| Formula | Space group | System | Theory | Remark | O 1s BE shift referenced to the same crystallographic site in the pristine host [eV] | O 1s XPS chemical shift vs. the mean of all oxygen sites in the defect-free crystal [eV] |
|---|---|---|---|---|---|---|
| monoclinic InGaZnO$_{4}$ (IGZO) | P2/m, no. 10 | Sn–Al defect pair (Sn$_{\mathrm{Ga}}$–Al$_{\mathrm{Ga}}$), Ga and Zn ordered in rows, charge +1, atom: O with 1 Al at 1.83 Å, 1 Sn at 1.99 Å and 1 Zn at 2.03 Å, 1.8 Å from the defect | HSE06 ΔSCF on r2SCAN geometries | such values missed their lab check | 0.76 | 1.03 |